The ligand transfer F* + SiCl4 → Cl* + SiFCl3, which hands Cl to a top Si atom (originally bonded to 3 O and 1 F) on amorphous SiO2 with 4.1 F per nm² (1.45 nm² cell) was studied in transition-state theory on rev-vdW-DF2//r2SCAN+rVV10 (remark: r2SCAN+rVV10 missed its lab check on barriers; one patch of a glass that a learned potential made), where its log10 r (r in s⁻¹ per free site) from the gas phase at 1 Torr, 150 °C equals -18.8, its log10 r (r in s⁻¹ per free site) from the gas phase at 1 Torr, 250 °C equals -15.0, its log10 r (r in s⁻¹ per free site) from the gas phase at 1 Torr, 350 °C equals -12.4, its lg(k/s⁻¹) at 150 °C, reactant already adsorbed equals -12.4, its lg(k/s⁻¹) at 250 °C, reactant already adsorbed equals -7.8 and its lg(k/s⁻¹) at 350 °C, reactant already adsorbed equals -4.6.

The reaction GeH4(g) → GeH3* + H* (dissociative adsorption) at the two atoms of one dimer (bare Si and bare Si) on clean Si(001)-(2×1) modelled with a four-dimer supercell (1.18 nm² supercell) was studied in transition-state theory on r2SCAN+rVV10 (remark: this method missed its lab check on barriers), where its log10 r (r in s⁻¹ per free site), from the gas phase at 1 Torr and 400 °C equals 3.3, its log10 r (r in s⁻¹ per free site), from the gas phase at 1 Torr and 600 °C equals 3.3, its log10 r (r in s⁻¹ per free site), from the gas phase at 1 Torr and 800 °C equals 3.3, its log10 r (r in s⁻¹ per free site), from the gas phase at 1 Torr and 1000 °C equals 3.3, its common logarithm of the rate constant in s⁻¹ for the adsorbed reactant to cross the barrier at 400 °C equals 9.8 and its common logarithm of the rate constant in s⁻¹ for the adsorbed reactant to cross the barrier at 600 °C equals 10.4.